Computed values

With optPBE-vdW, we obtain for IrFe4Ru4 [I4/mmm] a magnetization M of 0.56 μ_B/atom. With optB88-vdW, we obtain for Ti_{V} (site 1 of 3) in V5Rh4Pd [P4/mmm] (20% Ti) a near-Fermi-level density of states (DOS, window half-width ≈ 0.4 eV) of 1.118 states/eV per atom.